PBE+D3 run on CsKH2F4 (space group I422) (remark: doubtful: the cell is unstable against strain in DFT) finished: B_0 = 28 GPa
EAM (force field) run on trigonal PtCu5 (space group P-3m1, #164) finished: B_0 = 138 GPa
MACE-MPA-0 (machine-learned potential) run on monoclinic Mg3Cd3Se4S2 (space group Cm, #8) finished: B_0 = 45 GPa
PET-OMat-S+D3(BJ) (machine-learned potential) run on cubic Ca6N2SbAs (space group Fm-3m, #225) finished: B_0 = 64 GPa
SevenNet-l3i5+D3(BJ) (machine-learned potential) run on monoclinic In3Al2GaS2Se4 (space group Cm, #8) finished: B_0 = 27 GPa
PET-OMat-S (machine-learned potential) run on orthorhombic PdPt2Au2Ag (space group Amm2, #38) finished: B_0 = 163 GPa
SevenNet-l3i5 (machine-learned potential) run on orthorhombic ordered In0.6Ga0.4As (space group Imm2, #44) finished: B_0 = 52 GPa
GGA-PBEsol run on tetragonal Au2Pb (space group I41/amd, #141) finished: B_0 = 106 GPa